Computed values

| Formula | Symmetry | System | Functional | Remark | Result |
|---|---|---|---|---|---|
| Cu$_2$ZnCl$_4$ | P$\bar{4}$2m | - | DD-RSH-CAM | - | calculated band gap 5.37 eV |
| Ag$_4$Cd$_2$Si$_2$SeS$_7$ | Pm | - | sX-LDA | - | calculated band gap 1.65 eV |
| SnGeSSe | Pmmn | under an applied pressure of 0.5 GPa | r²SCAN | doubtful: it relaxed to a cell whose proportions differ from the given one's by over 8% | calculated band gap 0.29 eV |
| MnCu$_2$SnTe$_3$Se | Cm | - | r²SCAN | - | density of states within about 0.2 eV of the Fermi energy 0.066 states/eV per atom; spin polarisation near the Fermi level 0.93 %; maximum atom-resolved spin moment 4.391 μB |